Q: What does r2SCAN+SOC give for La2P (space group I41/amd, tetragonal)?
A: The density of states within about 0.2 eV of the Fermi level is 1.188 states/eV per atom.

Q: What does OFR2 give for TaY3N4 (space group Cmmm, orthorhombic)?
A: The density of states within about 0.2 eV of the Fermi level is 0.217 states/eV per atom.